Ag2BrI, freestanding sheet; HSEsol (remark: doubtful); CBM depth below vacuum 4.09 eV
chromium(III) oxychloride (CrOCl), freestanding sheet, +0.5% in-plane uniaxial strain perpendicular to the shortest lattice vector; r²SCAN; CBM depth below vacuum 5.00 eV
BiSbTe3, sheet, +4% uniaxial strain along a shortest lattice vector; PBEsol; CBM depth below vacuum 4.66 eV
ScSb3Se4Te2, freestanding sheet; r²SCAN (remark: doubtful); CBM depth below vacuum 4.76 eV